Calculated properties

r2SCAN ΔSCF on r2SCAN+rVV10 geometries run on 0.25 ML O(hcp)/Ru(0001)-(2×2), surface Ru atom (bonded to 9 Ru, and to Cl of the adsorbate; 1.2 Å below the adsorbate-free surface's top heavy atom) beside reacted HCl (split into Cl (on Ru) and H (on Ru)), adsorbed at a surface density of 0.99 × 10¹⁴ per cm² (remark: other products may be lower) finished: Ru 3d5/2 BE (vs. EF, one-point calibration to experiment) = 279.59 eV, EB(Ru 3d5/2) − EB(substrate Ru 3d5/2) = -0.40 eV, initial-state contribution to the Ru 3d5/2 core-level shift relative to the substrate peak = -0.33 eV, core-hole screening contribution to the Ru 3d5/2 BE shift relative to the substrate signal = -0.07 eV